Simulation summary

Compound & Case & Method & Remark & Δε$_{soft}$/ε$_{ion}$ along a \\
\hline
perovskite SrTiO$_{3}$:Ga,Nb (1 Ga_Ti + 1 Nb_Ti per 8 f.u.) & lowest-energy configuration found, zero stress, space group P1, pseudocubic axes with a ≤ b ≤ c & LDA & the same calculation in r2SCAN+rVV10 missed its lab check; the cell is polar, so this may be a frozen ferroelectric's response; omits the quantum motion that keeps real SrTiO3 non-polar & 0.17 \\